C₁₃H₁₃Cl₂CuN₃OS [#2] was studied in r²SCAN+rVV10, where its hole mass m_h at 3 degrees from [110] equals 8.2 m_e and its m_h* (5° from c*) equals 40 m_e.
The 99Ru Mössbauer spectrum of YTa2Ru3 [P4/mmm] was studied in r2SCAN meta-GGA, where its mean isomer shift δ with respect to metallic ruthenium equals -0.03 mm/s.